Relaxed structures from a DFT study of RuCp2 adsorbed on α-cristobalite SiO2(101) with 4.9 Si-H per nm²

They can include metastable forms and reference structures, such as a clean host or a free molecule. Learned potentials proposed many of the starting structures, and made any amorphous part.

A slab (C10H26O56RuSi32), relaxed in r2SCAN+rVV10 with the first 40 atoms held:
125
Lattice="12.8567 0 0 -2.0524 12.6918 0 0 0 29" pbc="T T F"
H 7.08 2.814 5
H 3.353 5.987 5
H -0.375 9.16 5
H 8.755 12.333 5
H 1.73 0.184 5.474
H 10.859 3.357 5.474
H 7.132 6.53 5.474
H 3.405 9.703 5.474
O 5.86 1.102 6.332
O 2.133 4.275 6.332
O 11.262 7.448 6.332
O 7.535 10.621 6.332
Si 6.589 2.542 6.355
Si 2.862 5.715 6.355
Si -0.866 8.888 6.355
Si 8.264 12.061 6.355
Si 2.254 0.294 6.843
O 9.267 0.518 6.773
Si 11.383 3.467 6.843
O 5.539 3.691 6.773
Si 7.656 6.64 6.843
O 1.812 6.864 6.773
Si 3.929 9.813 6.843
O 10.941 10.037 6.773
O 0 2.816 6.898
O 9.129 5.989 6.898
O 5.402 9.162 6.898
O 1.675 12.335 6.898
Si 5.232 0.017 7.345
O 2.383 1.84 7.29
Si 1.505 3.19 7.345
O 11.512 5.013 7.29
Si 10.634 6.363 7.345
O 7.785 8.186 7.29
Si 6.907 9.536 7.345
O 4.058 11.358 7.29
O 7.806 2.577 7.414
O 4.078 5.75 7.414
O 0.351 8.923 7.414
O 9.48 12.096 7.414
Si 9.104 1.719 7.844
Si 5.376 4.892 7.846
Si 1.649 8.066 7.843
Si 10.778 11.238 7.845
O 10.408 2.672 7.866
O 6.681 5.845 7.865
O 2.953 9.019 7.865
O -0.774 12.192 7.865
O 5.267 0.64 8.836
O 1.538 3.812 8.838
O 10.667 6.985 8.837
O 6.943 10.165 8.834
O 8.897 1.124 9.328
O 5.172 4.302 9.332
O 1.439 7.476 9.328
O 10.574 10.643 9.329
Si 4.7 0.354 10.318
O 0.225 2.096 10.317
Si 0.976 3.528 10.322
O 9.362 5.27 10.325
Si 10.108 6.704 10.324
O 5.646 8.434 10.3
Si 6.38 9.873 10.317
O 1.899 11.613 10.308
O 3.653 1.509 10.732
O -0.066 4.686 10.742
O 9.064 7.863 10.74
O 5.33 11.026 10.736
Si 9.502 1.269 10.819
Si 5.776 4.446 10.824
Si 2.055 7.625 10.813
Si -1.678 10.79 10.82
O 10.97 0.602 10.894
O 7.246 3.783 10.9
O 3.525 6.965 10.876
O -0.21 10.122 10.899
Si 12.478 0.992 11.338
O 9.649 2.82 11.255
Si 8.756 4.168 11.345
O 5.913 5.993 11.27
Si 5.031 7.351 11.342
O 2.196 9.173 11.258
Si 1.298 10.517 11.339
O -1.531 12.342 11.251
O 5.899 0.378 11.402
O 2.178 3.551 11.405
O 11.313 6.734 11.402
O 7.58 9.906 11.399
O 8.513 0.497 11.833
Si 3.491 2.697 11.828
O 4.793 3.658 11.833
Si -0.23 5.884 11.827
O 1.071 6.847 11.828
Si 8.893 9.057 11.827
O 10.192 10.023 11.838
Si 5.164 12.221 11.824
H 12.512 1.512 12.713
H 8.794 4.685 12.722
H 5.071 7.903 12.702
H 1.335 11.046 12.711
H 3.09 5.477 12.977
H 3.314 2.152 13.177
H -0.404 5.353 13.182
H 8.712 8.52 13.179
H 4.985 11.684 13.177
C 3.35 5.782 13.977
H 0.814 3.018 14.28
H 1.844 7.382 14.406
H 5.099 4.476 14.476
C 2.685 6.793 14.738
C 4.411 5.251 14.775
C 1.077 3.308 15.286
H 2.812 1.974 15.763
H -0.419 4.908 15.758
Ru 2.504 4.88 15.762
C 4.396 5.93 16.032
C 3.331 6.882 16.009
C 2.136 2.756 16.07
C 0.424 4.311 16.068
H 3.064 7.554 16.81
H 5.073 5.757 16.854
C 2.139 3.418 17.336
C 1.081 4.379 17.334
H 0.822 5.038 18.148
H 2.818 3.224 18.152

A slab (C10H26O56RuSi32), relaxed in r2SCAN+rVV10 with the first 40 atoms held:
125
Lattice="12.8567 0 0 -2.0524 12.6918 0 0 0 29" pbc="T T F"
H 7.08 2.814 5
H 3.353 5.987 5
H -0.375 9.16 5
H 8.755 12.333 5
H 1.73 0.184 5.474
H 10.859 3.357 5.474
H 7.132 6.53 5.474
H 3.405 9.703 5.474
O 5.86 1.102 6.332
O 2.133 4.275 6.332
O 11.262 7.448 6.332
O 7.535 10.621 6.332
Si 6.589 2.542 6.355
Si 2.862 5.715 6.355
Si -0.866 8.888 6.355
Si 8.264 12.061 6.355
Si 2.254 0.294 6.843
O 9.267 0.518 6.773
Si 11.383 3.467 6.843
O 5.539 3.691 6.773
Si 7.656 6.64 6.843
O 1.812 6.864 6.773
Si 3.929 9.813 6.843
O 10.941 10.037 6.773
O 0 2.816 6.898
O 9.129 5.989 6.898
O 5.402 9.162 6.898
O 1.675 12.335 6.898
Si 5.232 0.017 7.345
O 2.383 1.84 7.29
Si 1.505 3.19 7.345
O 11.512 5.013 7.29
Si 10.634 6.363 7.345
O 7.785 8.186 7.29
Si 6.907 9.536 7.345
O 4.058 11.358 7.29
O 7.806 2.577 7.414
O 4.078 5.75 7.414
O 0.351 8.923 7.414
O 9.48 12.096 7.414
Si 9.104 1.719 7.844
Si 5.376 4.892 7.846
Si 1.649 8.066 7.843
Si 10.778 11.238 7.845
O 10.408 2.672 7.866
O 6.681 5.845 7.865
O 2.953 9.019 7.865
O -0.775 12.192 7.865
O 5.267 0.641 8.836
O 1.536 3.812 8.838
O 10.665 6.986 8.837
O 6.942 10.165 8.834
O 8.896 1.124 9.328
O 5.173 4.301 9.332
O 1.441 7.476 9.329
O 10.574 10.642 9.329
Si 4.701 0.354 10.318
O 0.225 2.099 10.322
Si 0.976 3.53 10.323
O 9.366 5.27 10.328
Si 10.108 6.706 10.324
O 5.648 8.434 10.303
Si 6.38 9.874 10.317
O 1.9 11.613 10.307
O 3.652 1.509 10.731
O -0.064 4.689 10.745
O 9.063 7.863 10.74
O 5.33 11.026 10.736
Si 9.502 1.268 10.819
Si 5.778 4.445 10.824
Si 2.057 7.626 10.814
Si -1.676 10.79 10.819
O 10.97 0.6 10.891
O 7.249 3.783 10.9
O 3.527 6.965 10.877
O -0.209 10.122 10.898
O -1.529 12.342 11.248
Si 12.477 0.991 11.338
O 9.651 2.819 11.255
Si 8.758 4.167 11.346
O 5.915 5.992 11.27
Si 5.033 7.35 11.343
O 2.198 9.174 11.257
Si 1.299 10.518 11.338
O 5.9 0.378 11.401
O 2.18 3.554 11.403
O 11.316 6.741 11.398
O 7.582 9.909 11.399
O 8.514 0.497 11.832
Si 3.492 2.697 11.827
O 4.795 3.656 11.832
Si -0.229 5.889 11.827
O 1.073 6.85 11.831
Si 8.894 9.059 11.827
O 10.194 10.022 11.837
Si 5.164 12.222 11.824
H 12.508 1.505 12.715
H 8.795 4.683 12.723
H 5.072 7.899 12.704
H 1.336 11.046 12.71
H 3.099 5.494 12.979
H 3.313 2.153 13.176
H -0.41 5.361 13.182
H 8.712 8.522 13.18
H 4.985 11.686 13.177
C 3.346 5.766 13.992
H 0.667 3.129 14.17
H 1.895 7.417 14.418
H 5.027 4.381 14.505
C 4.362 5.176 14.804
C 2.702 6.787 14.758
C 0.925 3.376 15.188
H 2.586 1.946 15.651
Ru 2.416 4.862 15.735
H -0.501 5.031 15.688
C 1.943 2.75 15.972
C 0.307 4.384 15.991
C 3.318 6.823 16.047
C 4.342 5.827 16.076
H 4.991 5.609 16.91
H 3.057 7.487 16.856
C 1.955 3.373 17.258
C 0.945 4.382 17.269
H 2.61 3.121 18.077
H 0.701 5.026 18.1

A slab (C10H26O56RuSi32), relaxed in r2SCAN+rVV10 with the first 40 atoms held:
125
Lattice="12.8567 0 0 -2.0524 12.6918 0 0 0 29" pbc="T T F"
H 7.08 2.814 5
H 3.353 5.987 5
H -0.375 9.16 5
H 8.755 12.333 5
H 1.73 0.184 5.474
H 10.859 3.357 5.474
H 7.132 6.53 5.474
H 3.405 9.703 5.474
O 5.86 1.102 6.332
O 2.133 4.275 6.332
O 11.262 7.448 6.332
O 7.535 10.621 6.332
Si 6.589 2.542 6.355
Si 2.862 5.715 6.355
Si -0.866 8.888 6.355
Si 8.264 12.061 6.355
Si 2.254 0.294 6.843
O 9.267 0.518 6.773
Si 11.383 3.467 6.843
O 5.539 3.691 6.773
Si 7.656 6.64 6.843
O 1.812 6.864 6.773
Si 3.929 9.813 6.843
O 10.941 10.037 6.773
O 0 2.816 6.898
O 9.129 5.989 6.898
O 5.402 9.162 6.898
O 1.675 12.335 6.898
Si 5.232 0.017 7.345
O 2.383 1.84 7.29
Si 1.505 3.19 7.345
O 11.512 5.013 7.29
Si 10.634 6.363 7.345
O 7.785 8.186 7.29
Si 6.907 9.536 7.345
O 4.058 11.358 7.29
O 7.806 2.577 7.414
O 4.078 5.75 7.414
O 0.351 8.923 7.414
O 9.48 12.096 7.414
Si 9.104 1.719 7.845
Si 5.376 4.893 7.843
Si 1.65 8.065 7.845
Si 10.778 11.238 7.844
O 10.408 2.673 7.866
O 6.681 5.845 7.865
O 2.954 9.019 7.865
O -0.774 12.191 7.865
O 5.262 0.642 8.836
O 1.537 3.812 8.837
O 10.667 6.987 8.837
O 6.944 10.166 8.834
O 8.9 1.123 9.329
O 5.168 4.298 9.326
O 1.451 7.474 9.332
O 10.571 10.642 9.328
Si 4.7 0.351 10.32
O 0.241 2.093 10.329
Si 0.987 3.527 10.326
O 9.384 5.255 10.323
Si 10.114 6.697 10.323
O 5.647 8.42 10.279
Si 6.378 9.862 10.313
O 1.9 11.609 10.304
O 3.653 1.5 10.749
O -0.059 4.684 10.746
O 9.061 7.845 10.746
O 5.323 11.006 10.743
Si 9.508 1.259 10.82
Si 5.785 4.432 10.812
Si 2.061 7.621 10.822
Si -1.678 10.784 10.819
O 10.979 0.599 10.89
O 7.258 3.775 10.871
O 3.529 6.957 10.901
O -0.211 10.115 10.892
Si 12.485 0.989 11.345
O 9.65 2.807 11.267
Si 8.761 4.157 11.338
O 5.924 5.98 11.262
Si 5.046 7.34 11.331
O 2.199 9.173 11.258
Si 1.295 10.516 11.334
O -1.529 12.334 11.257
O 5.906 0.369 11.396
O 2.196 3.562 11.398
O 11.321 6.737 11.399
O 7.575 9.888 11.4
O 8.522 0.474 11.827
Si 3.501 2.7 11.837
O 4.815 3.642 11.825
Si -0.225 5.884 11.827
O 1.076 6.845 11.837
Si 8.893 9.046 11.827
O 10.19 10.011 11.832
Si 5.165 12.209 11.825
H 12.514 1.505 12.721
H 8.779 4.681 12.713
H 5.109 7.885 12.692
H 1.33 11.043 12.707
H 3.022 5.588 13.138
H 3.315 2.169 13.189
H -0.41 5.353 13.181
H 8.713 8.514 13.182
H 4.984 11.676 13.179
H 3.129 9.206 13.656
H 5.537 5.505 14.126
C 3.298 5.444 14.171
C 4.626 5.404 14.696
C 3.296 9.037 14.708
H 5.528 9.096 14.887
H 1.312 5.231 15.184
C 2.389 5.255 15.257
C 4.565 8.977 15.36
H 1.218 8.832 15.518
Ru 3.545 7.066 15.606
C 2.282 8.839 15.696
C 4.538 5.192 16.106
C 3.155 5.098 16.452
H 5.37 5.11 16.788
C 4.337 8.741 16.75
C 2.926 8.656 16.958
H 2.76 4.935 17.443
H 5.097 8.649 17.511
H 2.434 8.486 17.903

A slab (C10H26O56RuSi32), relaxed in r2SCAN+rVV10 with the first 40 atoms held:
125
Lattice="12.8567 0 0 -2.0524 12.6918 0 0 0 29" pbc="T T F"
H 7.08 2.814 5
H 3.353 5.987 5
H -0.375 9.16 5
H 8.755 12.333 5
H 1.73 0.184 5.474
H 10.859 3.357 5.474
H 7.132 6.53 5.474
H 3.405 9.703 5.474
O 5.86 1.102 6.332
O 2.133 4.275 6.332
O 11.262 7.448 6.332
O 7.535 10.621 6.332
Si 6.589 2.542 6.355
Si 2.862 5.715 6.355
Si -0.866 8.888 6.355
Si 8.264 12.061 6.355
Si 2.254 0.294 6.843
O 9.267 0.518 6.773
Si 11.383 3.467 6.843
O 5.539 3.691 6.773
Si 7.656 6.64 6.843
O 1.812 6.864 6.773
Si 3.929 9.813 6.843
O 10.941 10.037 6.773
O 0 2.816 6.898
O 9.129 5.989 6.898
O 5.402 9.162 6.898
O 1.675 12.335 6.898
Si 5.232 0.017 7.345
O 2.383 1.84 7.29
Si 1.505 3.19 7.345
O 11.512 5.013 7.29
Si 10.634 6.363 7.345
O 7.785 8.186 7.29
Si 6.907 9.536 7.345
O 4.058 11.358 7.29
O 7.806 2.577 7.414
O 4.078 5.75 7.414
O 0.351 8.923 7.414
O 9.48 12.096 7.414
Si 9.104 1.719 7.845
Si 5.376 4.892 7.844
Si 1.65 8.065 7.845
Si 10.778 11.238 7.844
O 10.408 2.673 7.866
O 6.681 5.846 7.865
O 2.954 9.019 7.865
O -0.774 12.191 7.865
O 5.264 0.644 8.835
O 1.536 3.811 8.838
O 10.664 6.989 8.836
O 6.942 10.164 8.835
O 8.9 1.124 9.329
O 5.168 4.3 9.328
O 1.45 7.472 9.331
O 10.57 10.643 9.329
Si 4.693 0.354 10.315
O 0.226 2.101 10.328
Si 0.979 3.531 10.325
O 9.371 5.265 10.322
Si 10.105 6.705 10.321
O 5.642 8.426 10.292
Si 6.375 9.868 10.315
O 1.89 11.614 10.293
O 3.646 1.506 10.738
O -0.061 4.694 10.74
O 9.055 7.857 10.739
O 5.322 11.016 10.737
Si 9.502 1.265 10.822
Si 5.78 4.434 10.817
Si 2.054 7.627 10.822
Si -1.682 10.79 10.82
O 10.972 0.602 10.901
O 7.253 3.778 10.88
O 3.523 6.962 10.907
O -0.216 10.119 10.898
O 2.194 9.18 11.249
Si 12.479 0.994 11.347
O 9.648 2.815 11.262
Si 8.757 4.164 11.34
O 5.916 5.982 11.268
Si 5.04 7.343 11.339
Si 1.292 10.524 11.332
O -1.533 12.341 11.253
O 5.894 0.369 11.398
O 2.186 3.56 11.401
O 11.311 6.744 11.397
O 7.571 9.897 11.402
O 8.51 0.487 11.828
Si 3.493 2.698 11.833
O 4.806 3.643 11.825
Si -0.234 5.892 11.822
O 1.064 6.855 11.836
Si 8.889 9.053 11.825
O 10.185 10.02 11.834
Si 5.158 12.215 11.823
H 12.515 1.51 12.723
H 8.782 4.687 12.714
H 5.098 7.885 12.703
H 1.333 11.058 12.7
H 3.139 5.527 13.041
H 3.31 2.158 13.182
H -0.426 5.358 13.173
H 8.711 8.515 13.178
H 4.979 11.677 13.175
H 3.235 9.22 13.538
C 3.281 5.42 14.105
H 5.473 5.793 14.381
H 0.808 8.594 14.523
C 3.003 9.032 14.574
H 1.218 4.933 14.828
C 4.511 5.566 14.816
C 2.258 5.108 15.052
C 1.715 8.706 15.097
Ru 3.089 7.067 15.516
H 4.98 9.3 15.59
C 3.927 9.076 15.661
C 4.247 5.349 16.203
C 2.855 5.065 16.348
C 1.842 8.55 16.512
C 3.209 8.778 16.86
H 4.973 5.389 17
H 1.046 8.304 17.197
H 2.345 4.853 17.274
H 3.624 8.736 17.855

A slab (C10H26O56RuSi32), relaxed in r2SCAN+rVV10 with the first 40 atoms held:
125
Lattice="12.8567 0 0 -2.0524 12.6918 0 0 0 29" pbc="T T F"
H 7.08 2.814 5
H 3.353 5.987 5
H -0.375 9.16 5
H 8.755 12.333 5
H 1.73 0.184 5.474
H 10.859 3.357 5.474
H 7.132 6.53 5.474
H 3.405 9.703 5.474
O 5.86 1.102 6.332
O 2.133 4.275 6.332
O 11.262 7.448 6.332
O 7.535 10.621 6.332
Si 6.589 2.542 6.355
Si 2.862 5.715 6.355
Si -0.866 8.888 6.355
Si 8.264 12.061 6.355
Si 2.254 0.294 6.843
O 9.267 0.518 6.773
Si 11.383 3.467 6.843
O 5.539 3.691 6.773
Si 7.656 6.64 6.843
O 1.812 6.864 6.773
Si 3.929 9.813 6.843
O 10.941 10.037 6.773
O 0 2.816 6.898
O 9.129 5.989 6.898
O 5.402 9.162 6.898
O 1.675 12.335 6.898
Si 5.232 0.017 7.345
O 2.383 1.84 7.29
Si 1.505 3.19 7.345
O 11.512 5.013 7.29
Si 10.634 6.363 7.345
O 7.785 8.186 7.29
Si 6.907 9.536 7.345
O 4.058 11.358 7.29
O 7.806 2.577 7.414
O 4.078 5.75 7.414
O 0.351 8.923 7.414
O 9.48 12.096 7.414
Si 9.104 1.72 7.839
Si 5.381 4.889 7.847
Si 1.65 8.066 7.843
Si 10.779 11.241 7.839
O 10.409 2.671 7.863
O 6.676 5.854 7.863
O 2.953 9.02 7.865
O -0.774 12.194 7.864
O 5.273 0.659 8.828
O 1.552 3.844 8.824
O 6.943 10.194 8.818
O 10.595 6.913 8.873
O 8.909 1.091 9.309
O 5.227 4.268 9.328
O 1.441 7.486 9.332
O 10.593 10.645 9.325
Si 4.716 0.429 10.321
O 0.183 2.202 10.302
Si 0.971 3.611 10.308
O 5.661 8.52 10.348
Si 6.391 9.957 10.31
Si 10.091 6.752 10.407
O 1.907 11.696 10.353
O 3.688 1.608 10.714
O -0.04 4.8 10.71
O 9.295 5.38 10.657
O 5.329 11.11 10.701
Si 9.528 1.314 10.782
Si 5.832 4.47 10.818
Si 2.081 7.669 10.805
O 9.121 8 10.778
Si -1.632 10.868 10.794
O 10.993 0.627 10.896
O 3.547 7.002 10.855
O -0.18 10.173 10.901
O 7.278 3.806 11.008
O 9.69 2.867 11.145
O -1.457 12.438 11.143
O 5.952 6.047 11.16
O 2.237 9.227 11.209
Si 12.503 1.048 11.297
Si 5.053 7.377 11.317
Si 1.328 10.559 11.346
O 5.923 0.47 11.398
O 2.164 3.613 11.4
O 11.368 6.861 11.404
O 7.607 10.05 11.368
Si 8.776 4.148 11.635
O 8.542 0.558 11.822
Si 3.5 2.791 11.81
O 4.779 3.779 11.842
Si -0.198 5.977 11.819
Si 8.926 9.225 11.826
Si 5.183 12.297 11.796
O 1.117 6.921 11.86
O 10.222 10.191 11.857
H 7.962 6.567 12.573
H 12.573 1.525 12.689
H 5.081 7.839 12.714
H 1.371 11.037 12.737
H 10.054 4.903 13.043
H 5.005 11.755 13.149
H 3.325 2.237 13.158
H -0.371 5.414 13.163
H 8.721 8.767 13.197
H 10.423 2.02 13.379
H 5.991 5.069 13.634
C 7.898 6.221 13.591
H 7.811 1.632 13.941
Ru 8.885 4.374 13.982
C 9.876 2.438 14.205
C 6.834 5.474 14.173
C 8.495 2.252 14.492
H 9.66 7.144 14.589
C 8.767 6.543 14.677
C 10.412 3.315 15.195
H 11.434 3.653 15.252
C 6.845 5.733 15.61
C 8.219 2.925 15.732
C 8.004 6.373 15.913
H 7.257 2.969 16.216
C 9.387 3.557 16.165
H 6.098 5.377 16.305
H 8.359 6.644 16.897
H 9.481 4.191 17.032

A slab (C10H26O56RuSi32), relaxed in r2SCAN+rVV10 with the first 40 atoms held:
125
Lattice="12.8567 0 0 -2.0524 12.6918 0 0 0 29" pbc="T T F"
H 7.08 2.814 5
H 3.353 5.987 5
H -0.375 9.16 5
H 8.755 12.333 5
H 1.73 0.184 5.474
H 10.859 3.357 5.474
H 7.132 6.53 5.474
H 3.405 9.703 5.474
O 5.86 1.102 6.332
O 2.133 4.275 6.332
O 11.262 7.448 6.332
O 7.535 10.621 6.332
Si 6.589 2.542 6.355
Si 2.862 5.715 6.355
Si -0.866 8.888 6.355
Si 8.264 12.061 6.355
Si 2.254 0.294 6.843
O 9.267 0.518 6.773
Si 11.383 3.467 6.843
O 5.539 3.691 6.773
Si 7.656 6.64 6.843
O 1.812 6.864 6.773
Si 3.929 9.813 6.843
O 10.941 10.037 6.773
O 0 2.816 6.898
O 9.129 5.989 6.898
O 5.402 9.162 6.898
O 1.675 12.335 6.898
Si 5.232 0.017 7.345
O 2.383 1.84 7.29
Si 1.505 3.19 7.345
O 11.512 5.013 7.29
Si 10.634 6.363 7.345
O 7.785 8.186 7.29
Si 6.907 9.536 7.345
O 4.058 11.358 7.29
O 7.806 2.577 7.414
O 4.078 5.75 7.414
O 0.351 8.923 7.414
O 9.48 12.096 7.414
Si 9.103 1.719 7.844
Si 5.376 4.892 7.845
Si 1.649 8.065 7.843
Si 10.779 11.238 7.845
O 10.408 2.672 7.866
O 6.68 5.846 7.865
O 2.954 9.018 7.865
O -0.774 12.192 7.865
O 5.269 0.648 8.834
O 1.535 3.816 8.836
O 10.666 6.985 8.837
O 6.938 10.16 8.836
O 8.895 1.123 9.328
O 5.172 4.297 9.329
O 1.441 7.469 9.326
O 10.582 10.645 9.332
Si 4.697 0.351 10.312
O 0.211 2.103 10.306
Si 0.967 3.533 10.319
O 9.359 5.276 10.331
Si 10.11 6.707 10.325
O 5.643 8.439 10.324
Si 6.379 9.877 10.322
O 1.908 11.604 10.28
O 3.647 1.502 10.735
O -0.074 4.69 10.742
O 9.068 7.87 10.738
O 5.33 11.031 10.739
Si 9.498 1.272 10.82
Si 5.776 4.438 10.82
Si 2.055 7.61 10.813
Si -1.67 10.801 10.823
O 10.964 0.6 10.899
O 7.246 3.776 10.897
O 3.525 6.948 10.881
O -0.202 10.136 10.914
O -1.532 12.355 11.247
Si 12.471 1.005 11.335
O 9.65 2.822 11.252
Si 8.753 4.168 11.347
O 5.923 5.988 11.26
Si 5.029 7.336 11.34
O 2.199 9.161 11.252
Si 1.318 10.518 11.332
O 5.891 0.374 11.403
O 2.17 3.547 11.399
O 11.316 6.742 11.401
O 7.584 9.915 11.399
O 8.506 0.505 11.834
Si 3.485 2.699 11.824
O 4.786 3.661 11.828
Si -0.232 5.883 11.835
O 1.077 6.833 11.829
Si 8.898 9.066 11.823
O 10.196 10.031 11.837
Si 5.159 12.226 11.825
H 12.512 1.527 12.71
H 8.786 4.682 12.724
H 5.053 7.857 12.716
H 1.395 11.057 12.695
H -0.679 8.775 13.115
H 3.307 2.159 13.176
H -0.416 5.346 13.185
H 8.713 8.527 13.174
H 4.982 11.689 13.178
H -0.53 12.415 13.558
C -0.464 8.655 14.165
H 1.775 8.674 14.244
C -0.425 12.265 14.62
C 0.832 8.604 14.765
H 1.795 12.284 14.92
H 10.35 8.507 15.071
C 11.42 8.512 15.203
H 10.309 12.119 15.317
C 0.806 12.194 15.342
Ru -0.265 10.31 15.572
C -1.495 12.109 15.554
C 0.66 8.43 16.172
C -0.741 8.372 16.442
C 0.497 11.995 16.723
H 1.451 8.35 16.902
C -0.925 11.941 16.853
H -1.195 8.242 17.412
H 1.211 11.904 17.526
H -1.473 11.802 17.772

A slab (C10H26O56RuSi32), relaxed in r2SCAN+rVV10 with the first 40 atoms held:
125
Lattice="12.8567 0 0 -2.0524 12.6918 0 0 0 29" pbc="T T F"
H 7.08 2.814 5
H 3.353 5.987 5
H -0.375 9.16 5
H 8.755 12.333 5
H 1.73 0.184 5.474
H 10.859 3.357 5.474
H 7.132 6.53 5.474
H 3.405 9.703 5.474
O 5.86 1.102 6.332
O 2.133 4.275 6.332
O 11.262 7.448 6.332
O 7.535 10.621 6.332
Si 6.589 2.542 6.355
Si 2.862 5.715 6.355
Si -0.866 8.888 6.355
Si 8.264 12.061 6.355
Si 2.254 0.294 6.843
O 9.267 0.518 6.773
Si 11.383 3.467 6.843
O 5.539 3.691 6.773
Si 7.656 6.64 6.843
O 1.812 6.864 6.773
Si 3.929 9.813 6.843
O 10.941 10.037 6.773
O 0 2.816 6.898
O 9.129 5.989 6.898
O 5.402 9.162 6.898
O 1.675 12.335 6.898
Si 5.232 0.017 7.345
O 2.383 1.84 7.29
Si 1.505 3.19 7.345
O 11.512 5.013 7.29
Si 10.634 6.363 7.345
O 7.785 8.186 7.29
Si 6.907 9.536 7.345
O 4.058 11.358 7.29
O 7.806 2.577 7.414
O 4.078 5.75 7.414
O 0.351 8.923 7.414
O 9.48 12.096 7.414
Si 9.103 1.719 7.844
Si 5.376 4.892 7.844
Si 1.649 8.065 7.843
Si 10.779 11.238 7.845
O 10.408 2.672 7.866
O 6.68 5.846 7.865
O 2.954 9.018 7.865
O -0.774 12.193 7.865
O 5.269 0.649 8.833
O 1.534 3.816 8.836
O 10.666 6.986 8.837
O 6.938 10.161 8.836
O 8.894 1.124 9.328
O 5.172 4.298 9.329
O 1.441 7.469 9.326
O 10.584 10.644 9.331
Si 4.696 0.354 10.312
O 0.208 2.109 10.308
Si 0.967 3.537 10.32
O 9.359 5.278 10.332
Si 10.109 6.71 10.325
O 5.64 8.441 10.323
Si 6.377 9.879 10.321
O 1.905 11.608 10.28
O 3.647 1.505 10.735
O -0.072 4.697 10.741
O 9.067 7.873 10.736
O 5.329 11.034 10.737
Si 9.497 1.273 10.819
Si 5.777 4.441 10.82
Si 2.054 7.614 10.814
Si -1.671 10.802 10.823
O 10.963 0.601 10.898
O 7.247 3.778 10.897
O 3.524 6.95 10.883
O -0.202 10.139 10.917
O 2.2 9.165 11.249
O -1.533 12.358 11.243
Si 12.469 1.006 11.334
O 9.65 2.824 11.251
Si 8.753 4.17 11.347
O 5.923 5.991 11.258
Si 5.028 7.338 11.34
Si 1.319 10.522 11.333
O 5.89 0.376 11.403
O 2.171 3.551 11.399
O 11.315 6.747 11.401
O 7.581 9.917 11.4
O 8.505 0.507 11.834
Si 3.485 2.702 11.824
O 4.787 3.665 11.829
Si -0.233 5.889 11.836
O 1.075 6.842 11.833
Si 8.896 9.068 11.822
O 10.194 10.034 11.836
Si 5.158 12.228 11.824
H 12.51 1.525 12.71
H 8.787 4.682 12.725
H 5.055 7.859 12.715
H 1.399 11.058 12.696
H -0.686 8.802 13.128
H 3.308 2.164 13.176
H -0.417 5.35 13.185
H 8.711 8.527 13.172
H 4.981 11.69 13.177
H -0.482 12.456 13.506
C -0.486 8.702 14.183
H 1.752 8.692 14.29
C -0.396 12.323 14.572
C 0.802 8.646 14.8
H 1.819 12.315 14.909
H 10.315 8.6 15.066
C 11.384 8.593 15.211
H 10.324 12.221 15.236
C 0.821 12.247 15.315
C -1.483 12.199 15.49
Ru -0.281 10.382 15.561
C 0.611 8.503 16.209
C -0.795 8.469 16.462
C 0.487 12.076 16.693
C -0.938 12.046 16.801
H 1.391 8.428 16.95
H -1.262 8.366 17.429
H 1.186 11.99 17.51
H -1.502 11.931 17.714
